DFT results

orthorhombic Sr2SnO4 [Cmce, orthorhombic]
functional: DFT-r2SCAN
ρ_calc: 5.71 g/cm^3
energy relative to the most stable decomposition products: -10 meV atom⁻¹
atomization energy per atom: 5.24 eV/atom

trigonal Pd25Ge9 [P-3, trigonal]
functional: r²SCAN+rVV10
ρ_calc: 11.03 g/cm^3
energy relative to the most stable decomposition products: 12 meV atom⁻¹
atomization energy per atom: 4.80 eV/atom
Fermi-level density of states: 0.38 per eV per atom

Mg6Rh5Au [Cmmm]
functional: DFT-r2SCAN
ρ_calc: 7.88 g/cm^3
energy relative to the most stable decomposition products: 0 meV atom⁻¹
atomization energy per atom: 3.93 eV/atom
Fermi-level density of states: 0.40 per eV per atom

orthorhombic PdZnIn [Pnma, orthorhombic]
functional: r²SCAN+rVV10
ρ_calc: 9.48 g/cm^3
energy relative to the most stable decomposition products: 47 meV atom⁻¹
atomization energy per atom: 3.34 eV/atom
Fermi-level density of states: 0.26 per eV per atom

ReCo2B4 [Immm]
functional: DFT-r2SCAN
ρ_calc: 10.19 g/cm^3
energy relative to the most stable decomposition products: 242 meV atom⁻¹
atomization energy per atom: 6.04 eV/atom
Fermi-level density of states: 0.40 per eV per atom

orthorhombic MgHg2Se3 [Imm2, orthorhombic]
functional: r²SCAN+rVV10
ρ_calc: 6.56 g/cm^3
energy relative to the most stable decomposition products: 34 meV atom⁻¹
atomization energy per atom: 2.51 eV/atom

monoclinic Ni3Cu13 [C2/m, monoclinic]
functional: DFT-r2SCAN
ρ_calc: 9.31 g/cm^3
energy relative to the most stable decomposition products: 15 meV atom⁻¹
atomization energy per atom: 4.01 eV/atom
Fermi-level density of states: 0.40 per eV per atom

cubic ZnAl5O8 [F-43m, cubic]
functional: DFT-PBEsol
ρ_calc: 4.05 g/cm^3
energy relative to the most stable decomposition products: 214 meV atom⁻¹
Fermi-level density of states: 0.09 per eV per atom

tetragonal Pr4BiTe3 [I4/mmm, tetragonal]
functional: r²SCAN+rVV10
ρ_calc: 7.23 g/cm^3
energy relative to the most stable decomposition products: -1 meV atom⁻¹
Fermi-level density of states: 0.49 per eV per atom

La2Fe2S5 [Cmc21]
functional: DFT-r2SCAN
ρ_calc: 4.90 g/cm^3
energy relative to the most stable decomposition products: 23 meV atom⁻¹
atomization energy per atom: 5.17 eV/atom
measured: density 4.76 g/cm³ (directly measured density)

tetragonal TaSiAs [P4/nmm, tetragonal]
functional: DFT-PBEsol
ρ_calc: 9.94 g/cm^3
energy relative to the most stable decomposition products: -36 meV atom⁻¹
Fermi-level density of states: 0.24 per eV per atom

Li4CoMn3(PO4)4 [Pm]
functional: r²SCAN+U
ρ_calc: 3.53 g/cm^3
energy relative to the most stable decomposition products: 2 meV atom⁻¹

tetragonal BaMgSb2 [I4/mmm, tetragonal]
functional: r²SCAN+rVV10
ρ_calc: 5.25 g/cm^3
energy relative to the most stable decomposition products: 8 meV atom⁻¹
atomization energy per atom: 3.34 eV/atom
Fermi-level density of states: 0.16 per eV per atom

orthorhombic CdAsP [Pna2_1, orthorhombic]
functional: DFT-r2SCAN
ρ_calc: 4.78 g/cm^3
energy relative to the most stable decomposition products: 26 meV atom⁻¹
atomization energy per atom: 2.59 eV/atom

orthorhombic Tl2Ag2GeTe4 [Fmm2, orthorhombic]
functional: r²SCAN+rVV10
ρ_calc: 7.52 g/cm^3
energy relative to the most stable decomposition products: 0 meV atom⁻¹
atomization energy per atom: 2.99 eV/atom

PuTa2Ru3 [P4/mmm]
functional: DFT-r2SCAN
ρ_calc: 14.56 g/cm^3
energy relative to the most stable decomposition products: -23 meV atom⁻¹
atomization energy per atom: 6.74 eV/atom
Fermi-level density of states: 0.42 per eV per atom

Sr2Bi3Nb3O14 [P-1]
functional: DFT-r2SCAN
ρ_calc: 6.32 g/cm^3
energy relative to the most stable decomposition products: 67 meV atom⁻¹
atomization energy per atom: 5.63 eV/atom

monoclinic Cr5Se8 [C2/m, monoclinic]
functional: DFT-r2SCAN
ρ_calc: 4.96 g/cm^3
energy relative to the most stable decomposition products: 14 meV atom⁻¹
atomization energy per atom: 3.68 eV/atom
Fermi-level density of states: 0.20 per eV per atom

monoclinic RbO3 [P2_1, monoclinic]
functional: r²SCAN+rVV10
ρ_calc: 3.28 g/cm^3
energy relative to the most stable decomposition products: 43 meV atom⁻¹
atomization energy per atom: 3.03 eV/atom

rhombohedral BiSb3Te6 [R3m, rhombohedral]
functional: rev-vdW-DF2
ρ_calc: 6.68 g/cm^3
energy relative to the most stable decomposition products: 3 meV atom⁻¹
Fermi-level density of states: 0.00 per eV per atom

Sm6OsO12 [R-3]
functional: DFT-r2SCAN
ρ_calc: 7.74 g/cm^3
energy relative to the most stable decomposition products: -2 meV atom⁻¹

tetragonal Mg3TaIr4 [P4/mmm, tetragonal]
functional: DFT-r2SCAN
ρ_calc: 14.16 g/cm^3
energy relative to the most stable decomposition products: -30 meV atom⁻¹
atomization energy per atom: 5.82 eV/atom
Fermi-level density of states: 0.22 per eV per atom

cubic perovskite BaFeO3
functional: DFT-r2SCAN
ρ_calc: 6.55 g/cm^3
energy relative to the most stable decomposition products: 67 meV atom⁻¹
atomization energy per atom: 5.24 eV/atom
Fermi-level density of states: 0.11 per eV per atom
measured: BaFeO3 (perovskite type): density 6.303 g/cm³ (X-ray cell volume)

tetragonal Hf2ZrGe2 [P4/mbm, tetragonal]
functional: DFT-r2SCAN
ρ_calc: 10.40 g/cm^3
energy relative to the most stable decomposition products: 28 meV atom⁻¹
atomization energy per atom: 6.05 eV/atom
Fermi-level density of states: 0.68 per eV per atom